DFT results

With rev-vdW-DF2 on r2SCAN+rVV10 geometries, we obtain for the reaction Si-O + CH3OH → Si-OCH3 + H-O of one molecule with one Si-O bond in amorphous-phase La2Si2O7 (at one 1.64 Å bond picked as typical, with the attacked Si bonded to 4 O, and the leaving O to 1 Si and 2 La at angles of 95° and 118° to the bond) (remark: the same calculation in r2SCAN+rVV10 missed its lab check on reaction energies; a learned potential made the glass; other bonds change too; the search is unsure in glasses with a metal; the molecule splits at another bond first) a reaction energy ΔE referenced to the isolated molecule and the bare glass, negative if favorable of 1.92 eV.

With rev-vdW-DF2, we obtain for the reaction TaCp(CO)4* + H* → Ta(CO)4* + CpH* on N-terminated ε-TaN(10-11) (remark: this method puts whole depositions too far uphill) a reaction energy with each species adsorbed separately of -1.39 eV.